{"formula": "tetragonal LiAgAl2Se4", "sg": "I-42m, #121", "xc": "PET-MAD-S 1.6 (machine-learned potential)", "ΔEf [eV/atom]": -0.98}
{"formula": "orthorhombic HgCdSeTe", "sg": "Pmm2, #25", "case": "Pmm2 order with 67% unlike pairs", "xc": "Stillinger-Weber (force field)", "average volume per atom [A^3/atom]": 30.8}